monoclinic indium gallium zinc oxide (InGaZnO4) in P2/m, Al_Ga–O_i, Ga and Zn ordered in rows, charge +1, spin 1/2, about Cs symmetry, nucleus: In with 6 O at 2.13 to 2.36 Å, 2.36 Å from the atom with the most spin by DD-PBE0 on HSE06 geometries (remark: the isotropic part lacks core polarization) → isotropic part of the ¹¹⁵In hyperfine interaction -12.4 MHz, ¹¹⁵In anisotropic HF coupling A_aniso (A∥ = A_iso + 2A_aniso) -0.57 MHz
bixbyite indium sesquioxide, N_O, charge +3, spin 1, about C1 symmetry, nucleus: In with 5 O at 2.09 to 2.19 Å, 3.43 Å from the atom with the most spin by PBEsol on HSE06 geometries (remark: the isotropic part lacks core polarization) → isotropic part of the ¹¹⁵In hyperfine interaction 0.47 MHz, ¹¹⁵In anisotropic HF coupling A_aniso (A∥ = A_iso + 2A_aniso) 2.60 MHz
zinc-blende indium monophosphide, P_i, charge +2, spin 1/2, about C3v symmetry, nucleus: In with 4 P at 2.53 to 2.75 Å, 5.04 Å from the atom with the most spin, mean of 3 alike by HSE06 (remark: this charge is never the stable one; the isotropic part lacks core polarization) → isotropic part of the ¹¹⁵In hyperfine interaction 10.5 MHz, ¹¹⁵In anisotropic HF coupling A_aniso (A∥ = A_iso + 2A_aniso) 2.47 MHz